Simulation summary

Crystal & Space group & Theory & Result \\
\hline
Y4ZnIn & P4/mmm & r2SCAN meta-GGA & states at the Fermi level per eV per atom of its element (Y 4d) 0.69; states at the Fermi level per eV per atom of its element (Zn 3d) 0.013; states at the Fermi level per eV per atom of its element (In 5s) 0.013; states at the Fermi level per eV per atom of its element (In 5p) 0.30 \\
NiRh2 & Cmcm & r2SCAN + spin-orbit coupling & orbital moments (spins along b, Ni) 0.056 μB; orbital moments (spins along a, Ni) 0.058 μB \\
Ga$_{2}$Ta$_{3}$N & P4$_{1}$32 & r2SCAN meta-GGA & nearest neighbours (Ta–N) 2.18 Å; nearest neighbours (Ga–Ga) 2.59 Å \\
Ag$_{4}$Pt$_{7}$ & C2/m & r2SCAN meta-GGA & states at the Fermi level 0.74 per eV per atom \\